Task: estimate the rev-vdW-DF2 result for the band of the Si-O stretch of O bonded to Hf and Si (one mode per cell) at the reacting site after the step O-H* + Hf(MeCp)2Me(OMe) → O-Hf(MeCp)2Me* + MeOH on α-cristobalite SiO2(101) surface with 4.9 single silanol groups per nm² (cell area 1.6 nm²) (remark: the product may have lower forms).
Answer: mean bond length ⟨r⟩ of the stretching bonds 1.612 Å